| crystal | space group | theory | density [g cm⁻³] | decomposition energy ΔEd (compound minus competing phases) [meV/atom] | cohesive energy of the solid [eV per atom] |
|---|---|---|---|---|---|
| Y2Br3 | C2/m | r2SCAN+rVV10 | 4.70 | -14 | 4.39 |